First-principles data

| crystal | symmetry | system | method | remark | result | lab value |
|---|---|---|---|---|---|---|
| lanthanum stannate pyrochlore | - | - | CAM-B3LYP | - | theoretical largest spacing between adjacent energy levels near the Fermi level 7.505 eV; theoretical E_LUMO − E_HOMO 7.505 eV | band gap = 4.3 eV (pyrochlore) |
| CrI3 (chromium triiodide) | #162 | neutral hydrogen interstitial, supercell of 24 atoms | rVV10 | - | total spin moment ms of the cell 19 μ_B; maximum spin magnetic moment on a single atom 3.211 μ_B | - |
| Sn4PtS9Se | #156 | neutral tin monovacancy (site 3 of 4), pure-element reservoirs, 45-atom supercell | HSE06+D3(BJ) | doubtful: it includes the strain energy of another functional's geometry | formation energy 3.59 eV | - |
| Co7Ge3 | #12 | (100) slab, 12.0 Å thick | MACE-MPA-0 (machine-learned potential) | - | surface energy γ 1.55 J m⁻² | - |
| KBH4 | P42/nmc | (001) surface, 16.3 Å film | PBEsol+D3(BJ) | doubtful: it includes the strain energy of another functional's geometry | surface energy γ 0.28 J m⁻² | - |
| FeCo4Ni8 | #12 | (100) slab, 11.7 Å thick | r²SCAN | - | magnetization M 1.25 μB per atom | - |
| ordered GeS0.5Se0.5 | #14 | freestanding sheet, 2 layers thick | LDA | - | energy of cleavage 0.55 J m⁻² | - |
| Hf3Si | #221 | - | PET-OMAD-S (machine-learned potential) | - | formation energy per atom -0.36 eV atom⁻¹ | - |
| Mg2RhAl3 | R-3m | Ir substituting for Rh, 12.5% Ir | r²SCAN | - | a-axis length 5.272 Å; unit-cell edge length c 12.44 Å; ⟨dNN⟩ (dopant site, 6-fold coordination) 2.576 Å; change in average atomic volume -0.039 % | - |
| Si2C (disilicon carbide) | #10 | (010) slab, 7.7 Å thick | SCAN+rVV10 | - | work function φ 4.66 eV | - |
| Mg3Hf2TiN6 | #12 | neutral magnesium antisite on the hafnium site, supercell of 36 atoms | r²SCAN | - | mean radial displacement of the defect's first coordination shell (positive outward) 0.042 Å; maximum displacement of a host atom from its unrelaxed position 0.142 Å | - |
| Nb2RhAu2 | #71 | (001) slab, 14.3 Å thick | PBEsol+DMFT | - | largest persistent d-electron local moment in the paramagnet 0.206 μ_B; largest instantaneous d-electron local moment 1.772 μ_B; quasi-particle mass in units of the bare band mass 1.158 | - |
| Pd3AuCu4Sn4 | #107 | - | GGA-PBEsol | - | energy relative to the composition-weighted average of PdCuSn and AuCuSn in their P4/nmm forms 4.213 meV/atom | - |
| Ti15WSn4C8P4 | #156 | - | rev-vdW-DF2 | - | N(E) within ~0.4 eV of EF 0.398 states/eV per atom | - |
| HgGaTeI | - | freestanding sheet | HSE | doubtful | conduction band minimum below the vacuum level 3.61 eV | - |
| Zn7S3Se4 | R3m | P substituting for Se (site 2 of 4), 1 in 12 | sX-LDA | doubtful: a missing or small moment may come from starting with too little spin, or none | theoretical largest spacing between adjacent energy levels near the Fermi level 2.089 eV; total spin moment ms of the cell 0.000 μ_B; maximum spin magnetic moment on a single atom 0.000 μ_B | - |